Within PBEsol, tetragonal Cs₄TlF₅ (I4) is found to have a volume of 25.4 Å³/atom.
hexagonal MoSiB₄ (P6/mmm) (at the lattice parameters of MoAlB₄) was studied in PBEsol, where its resistivity times mean free path, ρλ (along c) equals 9.046 10⁻¹⁶ Ω m².
Zn5S4Te (Imm2) was studied in PET-OMAD-S+D3(BJ) (machine-learned potential), where its shear modulus (Hill average) equals 31.98 GPa, its Young's modulus (Hill average) equals 83.89 GPa, its highest zone-centre vibration of the computed cell equals 346.6 cm⁻¹, its Poisson's ratio (Hill average) equals 0.312, its longitudinal speed of sound in a polycrystal equals 4.930 km/s and its transverse speed of sound in a polycrystal equals 2.579 km/s.
cubic V₆WSi (Pm3̄) was studied in GAM, where its energy of formation equals -0.31 eV/atom.
trigonal FrRbAg₂Te₂ (P3̄m1) (at p = 1.5 GPa) was studied in HSE06, where its volume equals 35.1 Å³/atom.
rhombohedral Sr₂HgO₃ (R3̄m) was studied in r²SCAN, where its energy of formation equals -2.23 eV/atom.
LuAuF6 (R-3) was studied in PBEsol, where its lowest optical phonon at the zone centre (negative if imaginary) equals -34.68 cm⁻¹.
Within PBEsol, tetragonal V₃Si₂ (P4/mbm) is found to have a density of 5.417 g/cm³, a mean distance to the nearest neighbour of 2.394 Å, a lattice constant a of 6.316 Å, a lattice constant c of 3.212 Å and a mean distance from the V site to its first shell of neighbours of 2.466 Å.